Computed values

## glassy InGaZnO4, Zn atom (bonded to 4 O; 3.76 Å from the defect) at an O vacancy holding two H (charge +2; as one H on metal and a hydroxyl; the missing O was bonded to 1 Ga and 3 Zn; nearest metals Zn at 1.8 Å, Zn at 1.9 Å, Zn at 2.7 Å, Ga at 3.1 Å and In at 3.4 Å)
LAK on r2SCAN geometries results
remark: such values missed their lab check; a learned potential made the glass
⁶⁷Zn C_Q: 29.5 MHz